| Crystal | System | Method | Remark | net Bader charge on the Ga atom [e] | Summed ligand Bader charge [e] | Distance the Ga atom is displaced outwards [Å] | Shortest gallium–surface bond length [Å] | Nb(Ga–surface), remaining |
|---|---|---|---|---|---|---|---|---|
| F-terminated β-Ga2O3(010) (11.6 F/nm²) | top Ga atom (originally bonded to 3 F and 2 O) carrying 1 DME (DME = 1,2-dimethoxyethane), 1.37 nm² cell | r²SCAN+rVV10 | the surface is metastable, as it has a lower form | 2.12 | 0.19 | 0.14 | 1.88 | 5 |
| 5-coordinated surface site of GaF3 (01-12) | top Ga atom (originally bonded to 5 F) carrying 2 acac (the surface has 2 F fewer), 2.01 nm² cell | r²SCAN+rVV10 | a state may be metastable | 2.21 | -1.18 | 0.35 | 1.87 | 4 |